Simulation summary

When a •C≡Si3 center with F added close to the interface of SiO$_{2}$ with (11$\bar{2}$0)-oriented 4H-SiC (0.9 Å into the 4H-SiC from interface 1) is calculated with HSE06 hybrid DFT (remark: one site in one model; shallow levels aren't counted; a lower structure may be missing), the thermodynamically stable charge state over the entire 4H-SiC band gap is 0.00 e.